crystal & system & theory & remark & result \\
\hline
gaseous PdH(acac) & name: (acetylacetonato)hydridopalladium & ωB97X-D3(BJ) & - & zero-point vibrational energy (ZPVE) 3.315 eV \\
the Ru adatom on Al/Ru-terminated Os2Al3-type Ru2Al3(110) & ideal cut & r²SCAN + transition-state theory with r²SCAN vibrations & this method missed its lab check on pure metals' adatoms; its lowest form is Ru on Al's site plus Al adatom; uses lower magnetic states in which it wasn't relaxed; this ideal face wouldn't be stable in equilibrium & log10 of the single-defect diffusivity in the [-110] direction in cm² s⁻¹ at 300 °C -11.4; log₁₀ δD (surface mass transport, cm³/s, 100 °C, along [-110], stoichiometric) -45.5; log₁₀ δD (surface mass transport, cm³/s, 300 °C, along [-110], stoichiometric) -33.2; log₁₀ δD (surface mass transport, cm³/s, 400 °C, along [-110], stoichiometric) -29.8 \\